[VASP (PBEsol)] AlP–InP alloy (20% InP) doped with Mg to 10^17 cm⁻³, grown at 850 °C, anion share 1 and a hydrogen partial pressure of 10^−1 bar, with a post-growth anneal at 550 °C: log10 of the free hole concentration p in cm⁻³ = 16.68, acceptor transition level relative to the VBM = 0.0717 eV, log10 of the compensating charge density in e/cm³ = 16.68, supersaturation Δμ = -0.0248 eV
[our DFT code (r²SCAN)] WS2:Nb (N_Nb = 10^20.6 cm⁻³, T_growth = 850 °C, anion share = 0.7): log10 of the free hole concentration p in cm⁻³ = 20.60, supersaturation Δμ = -0.0286 eV
[HSE (33% exact exchange) defect energies in mass action] InP:Zn (N_Zn = 10^16.8 cm⁻³, T_growth = 620 °C, anion share = 0.8): log10 of the free hole concentration p in cm⁻³ = 16.79, log10 of the compensating charge density in e/cm³ = 13
[VASP (PBEsol with hybrid band edges)] WSe2:Nb (N_Nb = 10^20.7 cm⁻³, T_growth = 1100 °C, anion share = 0.7): log10 of the free hole concentration p in cm⁻³ = 20.70, acceptor transition level relative to the VBM = 0.139 eV, base-10 logarithm of the equilibrium solubility in cm⁻³ = 20.86, supersaturation Δμ = -0.107 eV
[VASP (PBEsol with hybrid band edges)] 4H-SiC, doped with 10^19.2 cm⁻³ Al, grown at 1525 °C with anion share 0.8: log10 of the free hole concentration p in cm⁻³ = 16.76, acceptor transition level relative to the VBM = 0.354 eV, log10 of the compensating charge density in e/cm³ = 16.32, supersaturation Δμ = -0.0377 eV
[our DFT code (r²SCAN)] aluminum-doped 4H-SiC with a doping concentration of 10^17.5 cm⁻³, annealed at 1200 °C after growth at 2000 °C, an anion share of 0.5 and a hydrogen pressure of 10^−1 bar (remark: hydrogen from H2 or its compound with the anion, whichever gives it the lower chemical potential): log10 of the free hole concentration p in cm⁻³ = 17.09, acceptor transition level relative to the VBM = 0.160 eV, log10 of the compensating charge density in e/cm³ = 13.54, base-10 logarithm of the equilibrium solubility in cm⁻³ = 20.39, supersaturation Δμ = -1.95 eV
[our DFT code (r²SCAN)] CuGaS2, doped with 10^19.5 cm⁻³ Be, grown at 825 °C with anion share 1 and copper share 1: log10 of the free hole concentration p in cm⁻³ = 20.93, log10 of the compensating charge density in e/cm³ = 16.69, supersaturation Δμ = -0.392 eV
[VASP (PBEsol with hybrid band edges)] AlP–GaP alloy (45% GaP) doped with Be to 10^20.3 cm⁻³, grown at 950 °C, anion share 0.6 and a hydrogen partial pressure of 10^−1 bar, with a post-growth anneal at 475 °C: log10 of the free hole concentration p in cm⁻³ = 18.22, log10 of the compensating charge density in e/cm³ = 19.83, supersaturation Δμ = 0.0798 eV
[VASP (PBEsol)] germanium–silicon with 10% silicon content, grown at 650 °C and doped with gallium to 10^19.55 atoms/cm³: log10 of the free hole concentration p in cm⁻³ = 19.56, acceptor transition level relative to the VBM = 0.0107 eV, supersaturation Δμ = -0.619 eV
[our DFT code (r²SCAN)] GaP:Be (N_Be = 10^18 cm⁻³, T_growth = 600 °C, anion share = 0.7): log10 of the free hole concentration p in cm⁻³ = 17.91, base-10 logarithm of the equilibrium solubility in cm⁻³ = 18.87, supersaturation Δμ = -0.307 eV
[VASP (PBEsol with hybrid band edges)] GaSe, doped with 10^17.6 cm⁻³ Be, grown at 800 °C with anion share 0.75: log10 of the free hole concentration p in cm⁻³ = 13.43, supersaturation Δμ = -0.00201 eV
[HSE with 33% exact exchange] 10^18 cm⁻³ Li-doped CuInSe2 from growth at 450 °C, Cu share 0.75 and anion share 1: log10 of the free hole concentration p in cm⁻³ = 18.27, acceptor transition level relative to the VBM = 0.0386 eV, log10 of the compensating charge density in e/cm³ = 14.72, supersaturation Δμ = -0.538 eV
[VASP (PBEsol with hybrid band edges)] CuI doped with zinc (10^15 cm⁻³) and silver (10^18.4 cm⁻³) and annealed at 200 °C following growth at 275 °C in 10^−3 bar of hydrogen with anion share 0.7 (remark: hydrogen from H2 or its compound with the anion, whichever gives it the lower chemical potential): log10 of the free hole concentration p in cm⁻³ = 18.84, log10 of the compensating charge density in e/cm³ = 17.45, supersaturation Δμ = -0.318 eV
[VASP (PBEsol with hybrid band edges)] CuInSe2 with a CuGaSe2 content of 5% and lithium doping of 10^15 cm⁻³, for a growth temperature of 350 °C, an anion share of 1 and a copper share of 0.8: log10 of the free hole concentration p in cm⁻³ = 16.02, log10 of the compensating charge density in e/cm³ = 19.61, supersaturation Δμ = -0.827 eV
[VASP (PBEsol)] InP–GaP alloy (10% GaP) with magnesium and tellurium doping levels of 10^18.85 and 10^18.8 cm⁻³, respectively, grown at 1000 °C (anion share 0.5, hydrogen pressure 10^−1 bar) and post-annealed at 475 °C: log10 of the free hole concentration p in cm⁻³ = 17.77, base-10 logarithm of the equilibrium solubility in cm⁻³ = 19.90, supersaturation Δμ = -0.291 eV
[our DFT code (r²SCAN)] CuInS2 grown in a hydrogen ambient (10^−2 bar, 750 °C, anion share 1, Cu share 1) with Li at a doping level of 10^18.5 cm⁻³ and given a post-growth anneal at 400 °C (remark: hydrogen from H2 or its compound with the anion, whichever gives it the lower chemical potential): log10 of the free hole concentration p in cm⁻³ = 20.91, acceptor transition level relative to the VBM = 0.0495 eV, log10 of the compensating charge density in e/cm³ = 16.86, supersaturation Δμ = -0.955 eV